DFT results

Calculations on a free-standing (110) film of 8 cation layers cut from tetragonal (P42/nmc) ZrO2 (indexed on a 3.6 × 3.6 × 5.2 Å cell, bare) with r²SCAN+rVV10 (remark: not checked against measurements; it may have no barrier to the lower form; only metastable) yield a bond length averaged over cation layer 1 as counted from each of the two surfaces of 2.077 Å, a bond length averaged over cation layer 2 as counted from each of the two surfaces of 2.152 Å, a bond length averaged over cation layer 3 as counted from each of the two surfaces of 2.166 Å and a bond length averaged over cation layer 4 as counted from each of the two surfaces of 2.157 Å.
With r²SCAN+rVV10, we obtain for a free-standing (001) film of 6 cation layers cut from tetragonal (P42/nmc) HfO2 (indexed on a 3.6 × 3.6 × 5.2 Å cell, at -3% biaxial strain, bare) (remark: not checked against measurements) a bond length averaged over cation layer 1 as counted from each of the two surfaces of 2.020 Å, a bond length averaged over cation layer 2 as counted from each of the two surfaces of 2.079 Å and a bond length averaged over cation layer 3 as counted from each of the two surfaces of 2.096 Å.
Calculations on a free-standing brookite TiO2 nanosheet with (100) faces and 6 cation layers (HCl adsorbed on both surfaces at 1 per 28 Å² each, indexed to lattice parameters 9.2, 5.4 and 5.1 Å) with r²SCAN+rVV10 (remark: not checked against measurements) yield a bond length averaged over cation layer 1 as counted from each of the two surfaces of 1.936 Å, a bond length averaged over cation layer 2 as counted from each of the two surfaces of 1.940 Å and a bond length averaged over cation layer 3 as counted from each of the two surfaces of 1.944 Å.
Calculations on a free-standing (100) film of 6 cation layers cut from β (C2/m) Ga2O3 (indexed on a 12.2 × 3.0 × 5.8 Å cell, at -2% biaxial strain, bare) with r²SCAN+rVV10 (remark: not checked against measurements) yield a bond length averaged over cation layer 1 as counted from each of the two surfaces of 1.907 Å, a bond length averaged over cation layer 2 as counted from each of the two surfaces of 1.917 Å and a bond length averaged over cation layer 3 as counted from each of the two surfaces of 1.921 Å.
Calculations on a substrate-free Hf0.5Zr0.5O2 film with a thickness of 4 cation layers, cut parallel to the (001) plane of the polar Pca21 crystal (polar axis along c, alternating Hf and Zr planes, clean surfaces labeled by the as-cut polarization) with r²SCAN+rVV10 (remark: not checked against measurements; the film left that phase as it relaxed, and what it became depends on the search) yield an average bond length d_avg in cation layer 1 counted from the face on the positive side of the polarization of 2.058 Å, an average bond length d_avg in cation layer 2 counted from the face on the positive side of the polarization of 2.113 Å, an average bond length d_avg in cation layer 3 counted from the face on the positive side of the polarization of 2.113 Å and an average bond length d_avg in cation layer 4 counted from the face on the positive side of the polarization of 2.058 Å.
Calculations on a free-standing (10-10) film of 8 cation layers cut from wurtzite (P63mc) AlN (bare) with r²SCAN+rVV10 (remark: not checked against measurements) yield a bond length averaged over cation layer 1 as counted from each of the two surfaces of 1.840 Å, a bond length averaged over cation layer 2 as counted from each of the two surfaces of 1.888 Å, a bond length averaged over cation layer 3 as counted from each of the two surfaces of 1.888 Å and a bond length averaged over cation layer 4 as counted from each of the two surfaces of 1.888 Å.
Calculations on a free-standing θ-Al2O3(001) slab (C2/m) with 6 cation layers (orientation referred to a 11.8 Å × 2.9 Å × 5.6 Å cell, 2×1 periodic cell, after adsorption of 1 NH3 per 34 Å² on each face) with r²SCAN+rVV10 (remark: not checked against measurements) yield a bond length averaged over cation layer 1 as counted from each of the two surfaces of 1.862 Å, a bond length averaged over cation layer 2 as counted from each of the two surfaces of 1.849 Å and a bond length averaged over cation layer 3 as counted from each of the two surfaces of 1.850 Å.
Calculations on a wurtzite ZnO (0001) slab model (space group P63mc, 6 cation layers, no substrate) (adsorption of NH2⁻ at the positive polar face and H⁺ at the opposite face, each at an areal density of 2 per 36 Å², 2×2 cell) with r²SCAN+rVV10 (remark: not checked against measurements) yield an average bond length d_avg in cation layer 1 counted from the face on the positive side of the polarization of 2.016 Å, an average bond length d_avg in cation layer 2 counted from the face on the positive side of the polarization of 1.975 Å, an average bond length d_avg in cation layer 3 counted from the face on the positive side of the polarization of 1.972 Å, an average bond length d_avg in cation layer 4 counted from the face on the positive side of the polarization of 1.971 Å, an average bond length d_avg in cation layer 5 counted from the face on the positive side of the polarization of 1.972 Å and an average bond length d_avg in cation layer 6 counted from the face on the positive side of the polarization of 1.956 Å.